Computed values

crystal  system  theory  remark  Bader charge of Sn at the migration saddle point [e]  total spin moment at the transition state (TS) of the hop [μ_B]  nearest-neighbor distance of Sn at the transition state of migration [Å]  strain energy of the glass at the transition state of migration [eV]
Sn atom dissolved interstitially in amorphous ZrO2  charge state q = +4, arithmetic mean over cells  r²SCAN  a learned potential made the glass; a saddle is unconfirmed  2.50  0.0  1.95  9.80